According to r2SCAN+rVV10, the etch step (*CH2)(*O)2SiF + HF(g) + H2O(g) → (*CH2)(*O)SiF2 + *OH + H2O(g) (HF breaking the Si-O back bond, with H2O as the proton's relay; CH2 in place of one of the site's O neighbours) on single-silanol-terminated (101) surface of α-cristobalite SiO<sub>2</sub> with a hydroxyl density of 4.9 nm⁻² (in-plane cell area of 1.63 nm²) has a Si-F distance at the transition state (a bond that the reaction forms) of 1.76 Å, a O-H distance at the transition state (a bond that the reaction forms, shorter of two) of 1.01 Å, a O-H distance at the transition state (a bond that the reaction forms, longer of two) of 1.76 Å, a F-H distance at the transition state (a bond that the reaction breaks) of 1.54 Å, a O-H distance at the transition state (a bond that the reaction breaks) of 1.01 Å and a Si-O distance at the transition state (a bond that the reaction breaks) of 1.77 Å.

According to r2SCAN+rVV10, polar orthorhombic (Pca21) HfO2 with Sr on 3.12% of the cation sites and compensating vacancies on 1.56% of the O sites ((111) film at -1% biaxial strain, one quasi-random Hf31SrO63 cell, single domain, axis 1 the long one and 3 along the polarization as counted from fluorite) has a clamped-ion piezoelectric constant e33 of 0.58 C/m², an internal-strain part of the piezoelectric constant e33 of -2.15 C/m² and a clamped-ion elastic constant C33 of 451 GPa.

At the r²SCAN level, an O atom (bonded to 3 In and 1 Zn; 3.14 Å from the defect) at an O vacancy holding two H (charge +2; as one H on metal and a hydroxyl; the missing O was bonded to 1 In and 2 Ga; nearest metals Ga at 1.7 Å, In at 2.2 Å, Ga at 2.5 Å, Zn at 3.0 Å and Ga at 3.5 Å) in amorphous InGaZnO4 of low density (5.53 g/cm³) (remark: not checked against measurements; a learned potential made the glass; without the cell's charged background, about 0.2 eV higher per unit of positive charge; with the core hole its sign may differ) shows an initial-state O 1s binding-energy shift (relative to its element's mean in the defect-free film) of 0.03 eV and an initial-state O 1s binding-energy shift (relative to the same atom without the defect) of 0.26 eV.

According to r²SCAN, an O atom (bonded to 4 Zn; 2.98 Å from the defect) at an O vacancy (charge +2; the missing O was bonded to 2 Ga and 1 Zn; nearest metals Ga at 1.9 Å, Ga at 2.0 Å, Zn at 2.2 Å, Zn at 3.1 Å and Ga at 3.2 Å) in amorphous Ga-Zn-O with Ga:Zn = 1:1 (remark: not checked against measurements; a learned potential made the glass; without the cell's charged background, about 0.2 eV higher per unit of positive charge; with the core hole its sign may differ) has an initial-state O 1s binding-energy shift (relative to its element's mean in the defect-free film) of 0.21 eV and an initial-state O 1s binding-energy shift (relative to the same atom without the defect) of 0.08 eV.

According to rev-vdW-DF2, the band of the rock of CH3 bonded to Si (mixed with the antisymmetric Si-C stretch of CH3 bonded to Si; the 3rd highest in wavenumber of 3 such; 3 modes per cell) at the reacting site after the step O-H* + SiMe3(NMe2) → O-SiMe3* + HNMe2 on (2×1)-reconstructed Si(100) surface with each dimer capped by one OH and one H and all OH on the same side of the row (simulation cell of 1.2 nm²) (remark: the product may have lower forms) has a harmonic wavenumber (intensity-weighted mean) of 673 cm-1.

According to ωB97M-V/SMD//B3LYP-D4, the first transition state in the aqueous cleavage of the Si-H bond of Si(AsH2)(SiH3)(OH)-H (a cluster model of silicon with arsenic) by water (3 further explicit waters, in pure water, associative path; at this point: Si-O forms and 2 H transfers) has a Si-H Wiberg bond order (bond to the leaving group) of 0.76, an intrinsic atomic orbital charge on the central Si of 0.92 e, an intrinsic atomic orbital charge on the leaving H of -0.29 e and a Si-O Wiberg bond order (forming bond) of 0.47.

According to RPBE//rev-vdW-DF2, the reaction dmbd* → CH3C(CH)C(CH2)CH3* + H* on Ru(10-15) (dmbd: 2,3-dimethylbutadiene) has an activation barrier from the adsorbed reactant of 0.88 eV and an energy of the transition state relative to the gas-phase reactant of -0.79 eV.

At the ωB97M-V/SMD//B3LYP-D4 level, aqueous Si-O scission with F⁻ as the etching species (SiF<sub>3</sub>-OSi(OSiH<sub>3</sub>)<sub>3</sub> cluster for SiO<sub>2</sub>) (3 additional explicit H₂O, etchant at 1 mol L⁻¹, associative reaction path) (remark: this method missed its lab check) shows an electronic energy of the reactant complex relative to the separated reactants of -50.4 kJ/mol, an electronic energy of the first intermediate relative to the separated reactants (adduct) of -124.3 kJ/mol, an electronic energy of the second transition state relative to the separated reactants (Si-O forms) of -107.6 kJ/mol, an electronic energy of the second intermediate relative to the separated reactants (adduct) of -137.1 kJ/mol, an electronic energy of the third transition state relative to the separated reactants (3 H transfers) of -89.3 kJ/mol and an electronic energy of the third intermediate relative to the separated reactants (adduct) of -104.9 kJ/mol.

At the optB88-vdW//rev-vdW-DF2 level, adsorbed N<sub>2</sub> on Si-terminated TaSi<sub>2</sub>(10-12) (remark: the same calculation in rev-vdW-DF2 missed its lab check on binding energies) shows a harmonic free energy of adsorption at 10 Pa (200 °C) of 0.73 eV, a harmonic free energy of adsorption at 10 Pa (300 °C) of 0.95 eV and a harmonic free energy of adsorption at 10 Pa (400 °C) of 1.17 eV.

According to r2SCAN+rVV10, Ga/Cu(100) surface alloy with 0.25 ML Ga in the top layer (remark: the added element's arrangement is assumed) has a d-band centre of top-layer Cu relative to the Fermi level of -2.70 eV.

At the HSE06 level, a defect pair of a H interstitial defect and a Cl-for-O substitution in monoclinic zirconia (lowest-energy structure taken separately for each charge) (remark: not checked against measurements) shows a transition level above valence band (+2/0) of 3.84 eV, a pressure coefficient of the transition level's height above the valence band (+2/0) of -1 meV/GPa and a pressure coefficient of the transition level's depth below the conduction band (+2/0) of -2 meV/GPa.

At the r2SCAN+rVV10 level, a free-standing (-111) film of 5 cation layers cut from monoclinic (P21/c) Hf0.5Zr0.5O2 (Hf and Zr in alternate planes, with 4 × (O added as a peroxide) on each face per 44 Å² cell) (remark: not checked against measurements) shows a mean bond length in cation layer 1 (counted from the face with the higher vacuum level) of 2.139 Å, a mean bond length in cation layer 2 (counted from the face with the higher vacuum level) of 2.136 Å, a mean bond length in cation layer 3 (counted from the face with the higher vacuum level) of 2.136 Å, a mean bond length in cation layer 4 (counted from the face with the higher vacuum level) of 2.135 Å and a mean bond length in cation layer 5 (counted from the face with the higher vacuum level) of 2.144 Å.

At the RPBE level, NO adsorbate on the clean (0001) surface of titanium (adsorbed as the whole molecule, 0.84 per square nanometre) (remark: the slab's magnetism is unchecked; at best metastable, as a reacted form is lower in r2SCAN+rVV10) shows a shortest bond from adsorbate N to surface Ti of 1.95 Å.

According to RPBE//rev-vdW-DF2, SiCl<sub>2</sub>F<sub>2</sub>* → SiCl<sub>2</sub>F* + F* on the Si-terminated Mo<sub>5</sub>Si<sub>3</sub>(110) surface (remark: not checked against measurements) has a reaction energy (each species adsorbed separately) of -0.12 eV.

According to ωB97M-V//ωB97X-D3(BJ), the electron-induced dipolar dissociation of gaseous SiH<sub>2</sub>I<sub>2</sub> into H⁻ and SiHI<sub>2</sub>⁺ (remark: not checked against measurements) has a thermochemical threshold energy at 0 K of 10.28 eV.

According to ωB97X-D3(BJ), gaseous C2F5I⁻ (doublet, anion of: pentafluoroiodoethane) has a least positive Hirshfeld charge on one F atom of -0.12 e, a most positive Hirshfeld charge on one F atom of -0.09 e, a least positive Hirshfeld charge on one C atom of -0.02 e, a most positive Hirshfeld charge on one C atom of 0.15 e, a Hirshfeld charge on the I atom of -0.60 e and a lowest Hirshfeld spin population on one F atom of 0.00.